DFT results

When an F atom (bonded to Hf of the surface; F-surface Hf 2.03 Å) of reacted NF3 (split into NO (with O from the slab, with no bond to the surface) and 3 × F (on Hf)) on bare, unpassivated (-111) surface of the monoclinic polymorph of HfO$_{2}$ (coverage 0.76 per nm²) is calculated with HSE06 ΔSCF on r²SCAN+rVV10 geometries (remark: its lab check passed, but had no case like this; other products may be lower), the core-level F 1s binding energy (from the vacuum level of the adsorbate-free surface, calibrated to one measured line) is 689.11 eV.

We ran r²SCAN ΔSCF on r²SCAN+rVV10 geometries on an F atom (in C4F5; bonded to C; F-C 1.32 Å; one of 4 alike) of reacted hexafluorobutadiene (split into C4F5 (on Si) and F (on Si)) on Si(100)-(2×1) with every dimer capped by one OH and one H, the OH groups aligned on one side of the row (coverage 0.85 per nm²) (remark: its lab check passed, but had no case like this; other products may be lower) and found that its core-level F 1s binding energy (from the vacuum level of the adsorbate-free surface, calibrated to one measured line) is 692.97 eV.

We ran PBEsol ΔSCF on r²SCAN+rVV10 geometries on an F atom (in F5W; bonded to W) of the adsorbed product of the step WF6 → WF5* + F* on adsorbate-free Ru (0001) facet (coverage 0.99 per nm²) (remark: its lab check passed, but had no case like this; the product may have lower forms) and found that its core-level F 1s binding energy (from the Fermi level, calibrated to one measured line) is 684.41 eV.

When a surface F atom (bonded to Si, and to Al of the adsorbate; 0.5 Å below the adsorbate-free surface's top heavy atom) beside reacted AlMe3 (split into C2H6Al (on F and O) and CH3 (on Si)) on amorphous SiO$_{2}$ surface at a coverage of 4.1 F atoms per nm² (coverage 0.69 per nm²) is calculated with HSE06 ΔSCF on r²SCAN+rVV10 geometries (remark: its lab check passed, but had no case like this; one small patch, and a learned potential made the glass; the surface is metastable, as it has a lower form; other products may be lower), the core-level F 1s binding energy (from the vacuum level of the adsorbate-free surface, calibrated to one measured line) is 694.67 eV.

We ran PBEsol ΔSCF on r²SCAN+rVV10 geometries on an F atom (bonded to 2 Al of the surface) of reacted NF3 (split into NO (with O from the slab, with no bond to the surface) and 3 × F (on Al)) on amorphous Al$_{2}$O$_{3}$ surface at a coverage of 7.2 F atoms per nm² (coverage 0.90 per nm²) (remark: its lab check passed, but had no case like this; one small patch, and a learned potential made the glass; the surface is metastable, as it has a lower form; other products may be lower) and found that its core-level F 1s binding energy (from the vacuum level of the adsorbate-free surface, calibrated to one measured line) is 693.19 eV.